Computed values

hexagonal lanthana in P-3m1, Ni<sub>La</sub>, M<sub>tot</sub> = 3 μ_B at q = 0, M<sub>tot</sub> = 2 μ_B at q = -1 by HISS → ΔQ (0/-1) 2.36 amu^½ Å, ΔR<sub>max</sub> between charge states 0 and -1 0.21 Å
β-gallium(III) oxide in C2/m, Rh<sub>Ga</sub>, Ga site type: 6 × O at mean 2.00 Å, spin polarization 2 μB at q = +2 and 1 μB at q = +1 by DD-r2SCAN (remark: such values missed their lab check) → Franck–Condon energy E<sub>FC</sub> in final charge state +2, from the ground-state geometry of initial charge state +1 0.74 eV, HR factor, q = +2, starting at the q = +1 geometry 15, energy of the effective phonon mode at charge +2, 1D configuration coordinate for the +2/+1 transition 41 meV, Franck–Condon energy E<sub>FC</sub> in final charge state +1, from the ground-state geometry of initial charge state +2 0.79 eV, HR factor, q = +1, starting at the q = +2 geometry 15, energy of the effective phonon mode at charge +1, 1D configuration coordinate for the +2/+1 transition 43 meV
amorphous In-Zn mixed oxide with a molar In-to-Zn ratio of 2:1, O atom (bonded to 2 In and 1 Zn; 2.83 Å from the defect) at interstitial H (charge -1; as a hydroxyl; nearest metals In at 2.6 Å, In at 2.8 Å, In at 2.8 Å, In at 2.8 Å and In at 3.2 Å) by LAK on r2SCAN geometries (remark: such values missed their lab check; a learned potential made the glass; it may ionize in a larger cell; metals trap two of the electrons, and in HSE06 such forms are almost never as stable as charge +1; includes a lasting rearrangement of the glass) → ¹⁷O NMR quadrupolar coupling parameter C_Q 4.41 MHz
(-111)-oriented monoclinic HfO<sub>2</sub> after surface hydroxylation (2.3 × 10¹⁴ terminal and 2.3 × 10¹⁴ bridging OH groups/cm²), C atom (in C3H9Si; bonded to 3 H and Si; one of 3 alike) of reacted SiMe3F (split into C3H9Si (on O) and F (on Hf)), θ = 0.76 nm⁻² by r2SCAN on r2SCAN+rVV10 geometries (remark: other products may be lower) → ground-state q<sub>Bader</sub>(C) -0.72 e, final-state partial charge on C from Bader analysis, including the charge of the core hole -1.38 e, number of electrons gained by the adsorbate on core-hole formation from Bader analysis, which overestimates the charge transfer 0.09, range of initial-state C 1s core-level shifts among like atoms (max − min) 0.39 eV
the reaction Ir(C2H4)2(acac)* → Ir(C2H4)(acac)* + C2H4* on Ir(111) precovered with 7.4 Si per nm², 1.61 nm² cell, acac: acetylacetonate by rev-vdW-DF2 (remark: this method missed its lab check on clean surfaces' barriers; the surface itself rearranges; the clean surface's value is doubtful; it binds differently on the clean surface) → E<sub>TS</sub>(covered) − E<sub>TS</sub>(clean), both relative to the gas phase -0.01 eV
Al(C<sub>2</sub>H<sub>5</sub>)<sub>2</sub>F(a) → Al(C<sub>2</sub>H<sub>5</sub>)F(a) + C<sub>2</sub>H<sub>5</sub>(a), RuAl(110), Al/Ru termination by harmonic transition-state theory on optB88-vdW//rev-vdW-DF2 (remark: the same calculation in rev-vdW-DF2 missed its lab check on barriers) → log10(k<sub>f</sub>/s⁻¹) at 200 °C 12.2, log10(k<sub>f</sub>/s⁻¹) at 300 °C 12.3, log10(k<sub>f</sub>/s⁻¹) at 400 °C 12.4, log10 of the reverse rate coefficient in s⁻¹ per surface site at 300 °C, for unit coverages of the reacting species 10.7, log10 of the reaction probability per incident gas molecule at 300 °C 0.0
niobium monocarbide in Fm-3m, Sb<sub>Nb</sub> by optB86b-vdW on r2SCAN geometries (remark: not checked against measurements) → solution energy of Sb relative to bulk Sb and bulk Nb 5.97 eV
amorphous Ga-Zn oxide (Ga:Zn = 1:1), Ga atom (neighbours O at 1.86, 1.91 and 1.96 Å; H at 2.02 Å; nearest metal Zn at 2.75 Å; 1.68 Å from the defect) with the most spin in its sphere at an O vacancy holding one H (charge 0; as H on metal; the missing O was bonded to 2 Ga and 2 Zn; nearest metals Ga at 1.7 Å, Ga at 1.9 Å, Zn at 2.2 Å, Zn at 2.4 Å and Zn at 3.5 Å) by LAK on r2SCAN geometries (remark: a learned potential made the glass; this form is never the stable one in HSE06) → site-projected s spin magnetisation (PAW sphere) 0.112 electrons, p-projected spin density integrated over the atomic PAW sphere 0.096 electrons, spin-up minus spin-down d occupation in the atom's PAW sphere 0.011 electrons
non-crystalline In–Ga–Zn oxide with [In]:[Ga]:[Zn] = 2:3:1, O atom (of a hydroxyl; neighbours Ga at 1.89 Å (which has 5 O), In at 2.10 Å (6 O), Zn at 2.27 Å (5 O); H at 0.990 Å; 0.99 Å from the defect) at interstitial H (charge +1; as a hydroxyl; nearest metals Ga at 2.4 Å, Ga at 2.5 Å, Ga at 2.6 Å, In at 2.8 Å and Zn at 2.8 Å) by r2SCAN ΔSCF (remark: a learned potential made the glass; without the cell's charged background, about 0.2 eV higher per unit of positive charge) → O 1s core-level shift (CLS) from the mean O binding energy in the pristine film 1.21 eV
bare monoclinic ZrO2(-111), ordered monolayer of the carboxylic acid C12H22O2 (R-COOH → RCOO* + H*, R = undec-10-enyl, H* on a surface anion), 4.51 molecules per nm², 2 per cell by BEEF-vdW on rev-vdW-DF2 geometries (remark: not checked against measurements) → reaction energy per molecule relative to the uncoated surface and gas-phase molecules (negative = favorable) -2.01 eV
Ti(N(CH3)2)3Cp adsorbed on Si-terminated C54-TiSi2(111) precovered with 2.8 (Cp) per nm², supercell area of 1.82 nm² by rev-vdW-DF2 → Bader charge on the adsorbate (net) 0.00 e, adsorption-induced work function change -0.16 eV, highest adsorbate normal-mode frequency (harmonic approximation) 3153 cm⁻¹
beta-Si3N4 in P63/m, O on N's site next to a vacancy of N, on the N site with 3 Si neighbours at a mean 1.73 Å and the N site with 3 Si neighbours at a mean 1.74 Å, net spin 1 μB at charge -1 and 0 μB at charge -2 by HISS (remark: such values missed their lab check) → E<sub>em</sub> for electron capture at q = -1 (vertical, if radiative) 0.89 eV, E<sub>abs</sub> for electron photoemission to the conduction band from q = -2 (vertical) 2.81 eV, vertical emission energy for radiative hole capture at charge state -2 3.81 eV, vertical optical transition energy for hole ionization at q = -1 5.73 eV
wurtzite aluminum nitride in P6<sub>3</sub>mc, Mg<sub>Al</sub>–Li<sub>Al</sub>, charge -1, spin 1, about Cs symmetry, nucleus: Li with 4 N at 1.92 to 2.23 Å, part of the defect, 2.15 Å from the atom with the most spin by hybrid DFT (HSE06) → p-projected spin magnetization within the atom's PAW sphere 0.008 electrons
polar Pca2_1 ZrO<sub>2</sub>(001) slab between the (110) faces of two molybdenum electrodes shorted together, 8 cation planes thick, bcc Mo strained to fit the film, abrupt single-domain model, polarization counted from cubic fluorite, with 1 O added for each outermost cation at its top interface, polarized away from the top interface, at the interface that the polarization points toward by r2SCAN+rVV10 (remark: not checked against measurements; the film reconstructed here) → d(outermost film cations–first electrode plane) 2.56 Å, interface-plane rumpling on the electrode side 0.39 Å, areal charge density σ of the nearer electrode half from Bader analysis 0.54 e/nm², avg. Bader charge, outermost film O -1.26 e, greatest out-of-plane protrusion of the film's O atoms past its interfacial cation layer 1.27 Å
one S atom on free-standing monolayer 1H-WS2 with two S vacancies, one in each face and as close as they can be, in its as-landed position by HSE06-D3(BJ) on r2SCAN+rVV10 geometries → calculated Γ-point energy gap E<sub>g</sub> in a supercell with 79 sheet atoms 1.93 eV
bixbyite In2O3 in Ia-3, Al on In's site next to Ga on In's site, charge +1, spin 1/2, on the In site with 6 O at a mean 2.18 Å and the In site with 6 O at a mean 2.19 Å, about C1 symmetry, nucleus: Al with 6 O at 1.91 to 2.05 Å, part of the defect, 1.96 Å from the atom with the most spin by r2SCAN on HSE06 geometries (remark: the isotropic part lacks core polarization) → ²⁷Al Fermi contact coupling A<sub>iso</sub> -20.3 MHz, b(²⁷Al) = (A<sub>∥</sub> − A<sub>iso</sub>)/2 0.80 MHz